{"formula": "trigonal YHBrI", "sg": "P-3m1", "case": "nanosheet, 3 layers", "xc": "MS0", "remark": "doubtful", "E_vac − E_CBM [eV]": 2.53}
{"formula": "trigonal ScY3C2Se2(11-20) slab", "sg": "P3m1", "case": "9.1 Å film", "xc": "DFT (PBEsol)", "E_vac − E_CBM [eV]": 3.53}
{"formula": "BaBe2N2", "sg": "I4/mcm", "case": "(101) surface, 9.3 Å film", "xc": "DFT (PBEsol)", "E_vac − E_CBM [eV]": 1.73}
{"formula": "monoclinic PbK2SeTe(010) slab", "sg": "P2_1/m", "case": "9.0 Å film", "xc": "DFT (PBEsol)", "E_vac − E_CBM [eV]": 2.04}
{"formula": "monoclinic AuKS3(001) slab", "sg": "C2/c", "case": "10.3 Å film", "xc": "r2SCAN+D3(BJ)-ATM", "E_vac − E_CBM [eV]": 3.05}
{"formula": "monoclinic ZrSn2F8", "sg": "C2/m", "case": "nanosheet, 2 layers", "xc": "r2SCAN+rVV10", "E_vac − E_CBM [eV]": 2.21}
{"formula": "rhombohedral ordered BaS0.25Se0.75(11-20) slab", "sg": "R-3m", "case": "9.2 Å film", "xc": "r2SCAN meta-GGA", "E_vac − E_CBM [eV]": 1.71}
{"formula": "monoclinic NdH2O2Cl(010) slab", "sg": "P2_1/m", "case": "3.8 Å film", "xc": "DFT (PBEsol)", "E_vac − E_CBM [eV]": 4.03}
{"formula": "rhombohedral AlAgS2(10-10) slab", "sg": "R-3m", "case": "10.1 Å film", "xc": "r2SCAN+D3(BJ)", "E_vac − E_CBM [eV]": 5.53}
{"formula": "Cs2ThI6", "sg": "Fm-3m", "case": "(111) surface, 20.6 Å film", "xc": "HSE03", "E_vac − E_CBM [eV]": 2.55}
{"formula": "YBiO2I2", "sg": "P4mm", "case": "sheet, 3 layers", "xc": "DFT-LDA", "remark": "doubtful", "E_vac − E_CBM [eV]": 5.07}
{"formula": "orthorhombic CdPb2Se2Te(010) slab", "sg": "Immm", "case": "12.1 Å film", "xc": "DFT (PBEsol)", "E_vac − E_CBM [eV]": 4.18}
{"formula": "tetragonal ZnTl2SiTe4(100) slab", "sg": "I-42m", "case": "4.2 Å film", "xc": "r2SCAN meta-GGA", "E_vac − E_CBM [eV]": 4.42}
{"formula": "Cd2MgS3", "case": "(10-10)-oriented film, about 10 Å thick ({211} on the underlying cubic axes), with Mn for the outermost Cd", "xc": "DFT-LDA", "E_vac − E_CBM [eV]": 4.92}
{"formula": "tetragonal Al2Ca3O6(101) slab", "sg": "I4/mmm", "case": "10.8 Å film", "xc": "DFT (PBEsol)", "E_vac − E_CBM [eV]": 2.15}
{"formula": "orthorhombic Sr2Si(110) slab", "sg": "Pnma", "case": "4.3 Å film", "xc": "HSE06 hybrid DFT", "remark": "doubtful", "E_vac − E_CBM [eV]": 1.92}